Calculated properties

pristine MgO (100) facet, surface O atom (bonded to 5 Mg, and to B of the adsorbate; 0.3 Å above the adsorbate-free surface's top heavy atom) beside reacted B2H6 (rearranged), coverage 0.71 per nm²
functional: r2SCAN+rVV10
remark: other products may be lower
shortest bond length O-Mg: 2.19 Å
longest bond length O-Mg: 2.44 Å
bond length O-B (to the adsorbate): 1.46 Å